Calculated properties

When Ca₄TeSeF₄ in Cmmm, #65 is calculated with r2SCAN+D3(BJ), the orientationally averaged effective hole mass (harmonic average) is 0.604 mₑ, the highest Γ-point phonon frequency of the simulation cell is 382.6 cm⁻¹ and the ΔE_mix vs. I4/mmm Ca₂TeF₂ and I4/mmm Ca₂SeF₂ is 9.653 meV/atom.
We ran r²SCAN on Sr₂CdBi₂ in Cmc2₁, #36 and found that its orientationally averaged effective hole mass (harmonic average) is 0.141 mₑ.